Within r²SCAN+D3(BJ)-ATM+SOC, HfNbAg in P4/nmm is found to have a formation energy of -0.1 eV per atom.
Ga2NP in Cm was studied in r²SCAN, where its lattice constant a equals 18.21 Å, its lattice constant b equals 3.510 Å and its lattice constant c equals 5.780 Å.
Within r²SCAN, Cu6AlGe in P4/mmm is found to have a volume of 12 Å³ per atom.
Within LDA, a Cu dopant on a Pt site (6-fold site) in Pt3Se4 in I41/amd (1/12 substitution) is found to have a density of states within about 0.4 eV of the Fermi level of 0.413 states/eV per atom.
Within r²SCAN+SOC, Ta3NbP4 in Imm2 (remark: doubtful: it includes the strain energy of another functional's geometry) is found to have a formation energy of -1.0 eV per atom.
A Ge dopant on a Si site (next to 1 Si, 5 Ti and 3 Zr) in Zr2Ti3Si4 in P21/c (1/16 substitution) was studied in vdW-DF-C09 (remark: doubtful: it includes the strain energy of another functional's geometry), where its substitution energy equals 0.3 eV.
The (11-20) facet of ordered Hf0.5Zr0.25Ti0.25N in R-3m (7.9 Å thick) was studied in HSE06 (remark: doubtful: it includes the strain energy of another functional's geometry), where its surface energy equals 2.8 J/m².
Within r²SCAN, a Sn dopant on an In site in PdAu5In2 in Pbam (1/8 substitution) is found to have a lattice constant a of 5.850 Å, a lattice constant b of 11.96 Å, a lattice constant c of 4.118 Å, a mean distance from the doped site to its 12 nearest neighbours of 2.957 Å and a change in volume per atom of 0.363 %.
Within HSE06, the (101) facet of Y5Au4Al in P4/mmm (10.5 Å thick) is found to have a work function of 3.6 eV.
The (110) facet of half-Heusler HfPtPb in F-43m (6.8 Å thick) was studied in PBEsol, where its work function equals 4.5 eV.
Within LDA+U+SOC, a W dopant on an As site (6-fold site) in α-As2Te3 (1/12 substitution) (remark: doubtful: the moment doesn't fit the electron count, so bands are partly filled on this k-mesh) is found to have a net spin moment of the cell of 1.842 μB, a largest spin moment on one atom of 1.115 μB and a largest orbital moment on one atom, in size of 0.101 μB.
A neutral Ga-on-Fe antisite in Hf2FeIr2CoGa2 in P-4m2 (32-atom cell) was studied in r²SCAN (remark: doubtful), where its mean outward shift of the defect site's first shell of neighbours equals 0.063 Å and its largest shift of a host atom equals 0.077 Å.
Within evGW0@r²SCAN, a neutral Hg interstitial in Ag2HgBr2I2 in P2 (28-atom cell) (remark: doubtful) is found to have a calculated widest gap near the Fermi level of 2.017 eV.
Within PET-OMat-S (machine-learned potential), TiNb5Co8Ag2 in P2/m is found to have a bulk modulus of 174 GPa.
Within HSE06, neutral Zr on the Al site in Zr2AlC in R-3m (28-atom cell, μi = μi(pure element)) (remark: doubtful: it includes the strain energy of another functional's geometry) is found to have a formation energy of 1.5 eV.
Within HSE06, SrRh4Si3 in P4/mmm is found to have a density of states within about 0.4 eV of the Fermi level of 0.296 states/eV per atom.